DFT results

According to B2GP-PLYP-D3(BJ)//ωB97X-D3(BJ), gaseous Mo(NtBu)2(NH2) (name: amidobis(tert-butylimido)molybdenum) (remark: not checked against measurements; spin-contaminated) has a VDE (anion) of 1.13 eV.
According to DFT-r2SCAN, a Se dopant on an O site in monoclinic HfO2 in #14 (on O bonded to 4 Hf at 2.20 Å on average, magnetization 0 μB per cell at charge +4 and 1 μB per cell at charge +3, not the lowest-energy form at charge +3) (remark: it has rearranged away from the named sites; one charge is never the lowest (negative U); from an extrapolated curve; such barriers missed their lab check, and real ones can be far lower) has an E_b,n (classical, CC diagram, q = +4 before capture) of 0.21 eV.
At the r2SCAN+rVV10 level, wurtzite-type Al0.75Sc0.25N with gallium substituted on 8.33% of the cation sites ((0001) film, -3% epitaxial strain, one Al32Sc12Ga4N48 SQS supercell) shows a cell volume per cation of 21.87 Å³, a lattice constant ratio (c/a) of 1.652, an average internal parameter u of 0.3771 and an average in-plane normal stress, (σ_1 + σ_2)/2, tension positive of -11.7 GPa.
In experiments on Ge (Fd-3m), the defect level below the conduction band is 0.27 eV (for Ag, acceptor, -/2-, substitutional, DLTS) and the defect level below the conduction band is 0.29 eV (for Ag, second acceptor level, substitutional). According to DD-r2SCAN, Ag at a substitutional site in Ge (spin-polarized, total moment 2 μB at charge state -1 and 1 μB at charge state -2) (remark: the spin is unsure) has an ε(-/2-) − E_v of 0.52 eV and an E_c − ε(-/2-) of 0.18 eV.
According to HSE06 on r2SCAN geometries, an O atom (bonded to 2 In and 1 Ga; 3.64 Å from the defect) at interstitial H (charge +1; as a hydroxyl; nearest metals Zn at 2.4 Å, In at 2.6 Å, In at 2.7 Å, Zn at 2.8 Å and Ga at 2.9 Å) in amorphous oxide with a metal composition of In:Ga:Zn = 2:2:1 (remark: such values missed their lab check; a learned potential made the glass) has a nuclear quadrupole coupling constant C_Q of ¹⁷O of 4.08 MHz.
According to r2SCAN+rVV10, tetragonal (P42/nmc) HfO2 with Sn on 3.12% of the cation sites and uncompensated vacancies on 3.12% of the O sites (stress-free, one quasi-random Hf31SnO62 cell) has a Sn effective coordination number of 3.6, an average bond length l_av of Sn of 2.344 Å, a Hf effective coordination number of 6.4, an average bond length l_av of Hf of 2.125 Å, an O effective coordination number of 3.3 and an average bond length l_av of O of 2.129 Å.
According to r2SCAN+rVV10, rutile TiO2 ((111) film at +3% biaxial strain, space group Cc, the ideal rutile cell's axes a ≤ b) (remark: this method missed its lab check; functionals disagree on how polar it is; the cell is polar, so this may be a frozen ferroelectric's response; r2SCAN+rVV10 missed a lab check of how strain shifts anatase's soft mode; undoped rutile TiO2 comes out much too soft) has a soft TO mode frequency for E ∥ a of 99 cm-1, a soft phonon frequency for polarization along b of 99 cm-1, a soft-mode frequency (E ∥ c) of 76 cm-1, a fraction of the a-axis ionic permittivity due to the soft mode of 0.20, a fraction of the b-axis ionic permittivity due to the soft mode of 0.20 and a proportion of the ionic dielectric response along c arising from the soft phonon of 0.39.
According to r2SCAN+rVV10, the tetragonal (P4mm) phase of bulk PbTiO3 (at -2% biaxial strain in its (001) plane) (remark: not checked against measurements) has a spontaneous polarization normal to (001) of 110.5 μC/cm².
According to r2SCAN + Kubo-Greenwood on PBEsol geometries, N atoms randomly occupying interstitial sites in Ti in #194 (6.2 defects per 100 lattice sites, static lattice, directionally averaged) (remark: not checked against measurements; the extrapolation to zero broadening is over 20% unsure) has a residual resistivity ρ_0 of 63.2 uOhm cm and a concentration-normalised residual resistivity of the defects of 10 μΩ cm per % of sites.
According to r2SCAN ΔSCF on r2SCAN+rVV10 geometries, a surface Zn atom (bonded to 3 O, and to N of the adsorbate; 1.6 Å below the adsorbate-free surface's top heavy atom) beside reacted Ti(NMe2)4 (split into C6H18N3Ti (on O and Zn) and C2H6N (on Ga)) on bare amorphous InGaZnO4 substrate (surface coverage 0.86 nm⁻²) (remark: its lab check passed, but had no case like this; one small patch, and a learned potential made the glass; other products may be lower) has a Zn 2p3/2 CLS relative to the substrate component of -0.07 eV, a ΔBE_initial(Zn 2p3/2) vs. substrate peak of 0.04 eV and a final-state contribution to the Zn 2p3/2 core-level shift relative to the substrate peak of -0.11 eV.
At the transition-state theory on RPBE with r2SCAN+rVV10's prefactor level, a single Mo adatom on Ir(1 ML, pseudomorphic)/Ru(0001) (remark: not checked against measurements; the added element's arrangement is assumed) shows a single-path hopping rate in the most favorable direction at 25 °C of 400 s⁻¹, a single-path hopping rate in the most favorable direction at 100 °C of 41000 s⁻¹, a single-path hopping rate in the most favorable direction at 250 °C of 7.9e+06 s⁻¹ and a single-path hopping rate in the most favorable direction at 400 °C of 1.5e+08 s⁻¹.
At the r2SCAN+rVV10 level, rutile TiO2 with 1 Ge for Ti in 8 formula units ((101) film clamped to the lattice of SnO2, space group P1, the ideal rutile cell's axes) (remark: not checked against measurements; undoped rutile TiO2 comes out much too soft; includes local shifts around the defects) shows a mean polar off-centring of titanium along the a axis of 0.063 Å, a mean polar off-centring of titanium along the b axis of 0.065 Å and a mean polar off-centring of titanium along the c axis of 0.042 Å.
At the DFT-PBEsol level, the band of the symmetric Si-H stretch of SiH3 bonded to Si (one mode per cell) at the reacting site after the step SiH4(g) → SiH3* + H* (at the two atoms of one dimer (bare Si and bare Si)) on clean Si0.75Ge0.25(001)-2×1 (cell area 2.4 nm²) (remark: the product may have lower forms) shows a d_avg of the bonds involved in the stretching mode of 1.501 Å.
At the RPBE level, Rh_2/θ-TaN(0001):NH (1 ML, on the next N sites) (lowest-energy isomer identified, without surface reaction) (remark: the same calculation in r2SCAN+rVV10 missed its lab check; rests on an intact structure that is metastable against reacting with the surface; an idealized termination) shows a cluster binding energy per atom vs. separated adatoms on the surface (positive = bound) of 0.74 eV, an energy required to detach a single atom from the cluster onto the bare surface as an isolated adatom of 1.48 eV, an energy per atom relative to the bulk metal of 3.32 eV and a cohesive energy per atom of the adsorbed cluster, including its bonding to the surface, vs. free atoms (positive = bound) of 1.66 eV.
At the HSE06 on r2SCAN geometries level, a Ga atom (bonded to 4 O; 2.82 Å from the defect) at interstitial H (charge +1; as a hydroxyl; nearest metals Zn at 2.3 Å, Zn at 2.3 Å, In at 2.6 Å, Ga at 2.8 Å and In at 3.0 Å) in amorphous In-Ga-Zn oxide (In:Ga:Zn = 2:1:1) (remark: such values missed their lab check; a learned potential made the glass) shows a C_Q(⁷¹Ga) of -7.4 MHz.
At the r2SCAN on r2SCAN+rVV10 geometries level, a surface O atom (bonded to H and Si, and to Hf of the adsorbate; donating an H bond to O; 1.3 Å below the adsorbate-free surface's top heavy atom; one of 2 alike) beside intact adsorbed HfCl4 on amorphous SiO2 surface with OH at an areal density of 4.1 nm⁻² (surface coverage 0.69 nm⁻²) (remark: one small patch, and a learned potential made the glass; the surface is metastable, as it has a lower form) shows an atoms-in-molecules (AIM) charge on O in the ground state of -1.49 e, a Bader charge on core-ionised O, counting the hole's positive charge of -0.91 e and a range of initial-state O 1s core-level shifts among like atoms (max − min) of 0.08 eV.
According to LC-ωPBE-D3(BJ)/SMD//B3LYP-D4, the Hf–O cleavage reaction HfF3–OSi(OH)3 + H2O2 in water (hafnium silicate cluster model, O–O bond unbroken) (3 additional explicit waters, etchant concentration 1 mol/L, via initial coordination of the entering group to the metal) (remark: this method missed its lab check; includes the metal's uptake of water; the metal may hold too few waters; forms with a further bridge, which can be much lower, were left out) has a G(reactant complex) − G(separated reactants) at 25 °C of -74.8 kJ mol⁻¹, a G(TS1) − G(separated reactants) for Hf–O formation at 25 °C of -44.5 kJ mol⁻¹, a Gibbs free energy of the first intermediate (bond intact, new non-water ligand on the metal) relative to the separated reactants at 25 °C of -62.0 kJ mol⁻¹, a Gibbs free energy change from the isolated reactants to the second transition state (involving 2 H transfers) at 25 °C of -24.7 kJ mol⁻¹, a Gibbs energy of the 2nd intermediate with respect to the infinitely separated reactants at 25 °C (bond retained, new group other than water coordinated to the metal) of -52.7 kJ mol⁻¹ and a ΔG‡ for Hf-O bond cleavage via TS3 measured from the separated reactants at 25 °C of -8.9 kJ mol⁻¹.
According to DFT-PBEsol, an adsorbed rhodium cluster of 6 atoms on clean MgO(100) (without surface reaction) (remark: the same calculation in r2SCAN+rVV10 missed its lab check; the program warned about an electronic state) has an energy of the heaped or upright form less the flat-lying form of -2.47 eV.
According to HSE06 ΔSCF, a Ga atom (bonded to 4 As at 2.49 Å; 2.2 Å into the In0.5Ga0.5As from the interface) in a stack of epitaxial In0.5Al0.5As on In0.5Ga0.5As(001) with no misfit strain relaxation (remark: atoms' shifts narrowly missed their lab check; one small model of the interface; the alloy is an ordered stand-in) has a Ga 2p binding energy shift relative to the average inside the In0.5Ga0.5As layer of 0.02 eV.
According to r2SCAN-D4//ωB97X-D3(BJ), the appearance of F⁺ from gaseous SFBr under electron impact (co-products: SBr + 2 e⁻) (remark: not checked against measurements) has a thermochemical reaction threshold ΔE(0 K) of 20.94 eV.
According to optB88-vdW//rev-vdW-DF2, the reaction Mo(CH2CHCH2)Cp(CO)2* → Mo(cyclo[CCHCHCHCH])(CH2CHCH2)(CO)2* + H* on Mo(110) precovered with 1.1 (Cp) per nm² (surface cell area 1.75 nm²) (remark: the same calculation in rev-vdW-DF2 missed its lab check on clean surfaces' barriers; it may split as it lands) has an activation energy (E_a) relative to the adsorbed reactant state of 0.93 eV.
At the DFT-r2SCAN level, a regular Si-Si bond near the interface of Si4O5N2 on Si(001) (0.1 Å into the amorphous Si4O5N2 from interface 2, total charge 0, reaction: Si-Si + H2 → Si-H + H-Si) (remark: one path at one site in one model; more than one step, with one saddle converged; not checked against measurements) shows a forward activation energy of 2.07 eV and an activation energy for the reverse reaction, E_a,r of 0.96 eV.
According to HSE06 + one-dimensional multiphonon theory, a complex of a Cl interstitial defect and Sb at a substitutional site in Si (spin-polarized, total moment 0 μB at charge state +2 and 1 μB at charge state +1) (remark: one charge is never the lowest (negative U); the pair isn't bound at some charges; from an extrapolated curve; such values missed their lab check badly, and real capture can be far faster) has a σ_p(T = 300 K) for direct multiphonon capture of a hole at a defect of charge +1 of 2.1e-18 cm², a σ_p(T = 150 K) for direct multiphonon capture of a hole at a defect of charge +1 of 1e-19 cm², a σ_p(T = 450 K) for direct multiphonon capture of a hole at a defect of charge +1 of 7.8e-18 cm², a hole capture coefficient C_p at 300 K by direct multiphonon capture, initial charge state +1 of 3.3e-11 cm³/s and an apparent activation energy E_σ for hole capture at charge +1, from the cross-section near 300 K of 0.10 eV.
According to DD-r2SCAN, the Al vacancy in AlAs (global-minimum configuration found for each charge state) (remark: the spin is unsure; not checked against measurements) has a relaxation volume ΔV_rel of the 0 charge state of -4.5 Å³, a formation energy sensitivity to equibiaxial tensile strain in the (001) plane for the defect with charge 0, ∂E_form/∂ε of 23 meV/% and a strain coefficient of the formation energy for uniaxial stress along [110], tension positive, charge state q = 0 of 11 meV/%.